1. bare (110) face of NiAl, surface Al atom (bonded to 6 Ni and 4 Al, and to C of the adsorbate; 0.1 Å below the adsorbate-free surface's top heavy atom; one of 2 alike) beside intact adsorbed C2H2, 1.08 nm⁻² coverage: r²SCAN+rVV10 distance from Al to its nearest bonded Ni neighbour 2.42 Å, d_max(Al–Ni) 2.61 Å, smallest bonded Al–Al distance 2.82 Å, longest Al–Al bond length 2.91 Å, d(Al–C_ads) 2.01 Å